Calculated properties

## α-cristobalite SiO₂(101) slab with 4.9 single Si–OH groups per square nanometer of surface, reaction O-Zr(NMe2)2(OH)* + H2O → O-Zr(NMe2)(OH)2* + HNMe2 (co-reactant's ligand exchange; following O-H* + Zr(NMe2)4 → O-Zr(NMe2)3* + HNMe2 and then O-Zr(NMe2)3* + H2O → O-Zr(NMe2)2(OH)* + HNMe2; the grafted Zr is bonded to one O and one OH of the surface), A_cell = 1.63 nm²
RPBE//r2SCAN+rVV10 results
remark: r2SCAN+rVV10 missed its lab check on barriers; a barrierless path may exist; a lower path may exist
ΔE‡ relative to the adsorbed reactants: 0.40 eV
transition state energy ETS referenced to the non-interacting reactants: 0.15 eV
transition-state energy relative to the adsorbed products: 0.97 eV
overall energy barrier including desorption (largest rise from any state to a subsequent one): 0.40 eV

## β-Si3N4(0001) with 6.0 NH2 and 6.0 NH per nm², reaction N-H* + B(NMe2)3 → N-B(NMe2)2* + HNMe2 (first ligand exchange), 1.50 nm² cell
rev-vdW-DF2//r2SCAN+rVV10 results
remark: r2SCAN+rVV10 missed its lab check on barriers
ΔE‡ relative to the adsorbed reactants: 2.10 eV
transition state energy ETS referenced to the non-interacting reactants: 1.40 eV
transition-state energy relative to the adsorbed products: 1.69 eV
overall energy barrier including desorption (largest rise from any state to a subsequent one): 2.10 eV

## bare Si(100), with buckled dimers (p(2×2)), reaction CoCp2 → Co(C5H5)* + C5H5* (dissociative adsorption), in-plane supercell area 1.18 nm²
rev-vdW-DF2//r2SCAN+rVV10 results
remark: r2SCAN+rVV10 missed its lab check on barriers; a lower path may exist; its electronic state is in doubt; the saddle covers only part of the step
activation energy with respect to the adsorbed reactant: 1.16 eV
relative energy of the transition state (zero = separated reactants): -0.99 eV

## Ge(110) capped by a monolayer of H, one on each topmost Ge, etch step (*Ge)GeF3 + F(g) → *Ge• + GeF4(g) (F• breaking the last Ge-Ge back bond; once the site has reacted with 2 HF), 1.36 nm² slab cell
r2SCAN+rVV10 results
remark: this method missed its lab check on barriers; no saddle was found; semilocal DFT tends to lower or remove radicals' barriers
ETS − EIS: 0.00 eV
overall barrier including desorption (largest rise from any state to a later one): 0.31 eV

## fluorinated (-111) facet of m-HfO₂ carrying 18.3 F per square nanometre, ligand transfer F* + Htfac → tfac* + HF (tfac = trifluoroacetylacetonate), which hands tfac to a top Hf atom (originally bonded to 5 F and 3 O), 1.31 nm² slab cell
ωB97M-V//r2SCAN+rVV10 results
remark: r2SCAN+rVV10 missed its lab check on barriers; the barrier may be largely the molecule's release from another site; the starting site has a lower form; the surface is metastable, as it has a lower form
reaction barrier with respect to the adsorbed reactant: 1.54 eV
apparent activation barrier relative to the separated reactants: 0.39 eV
ETS − E_products(ads): 0.04 eV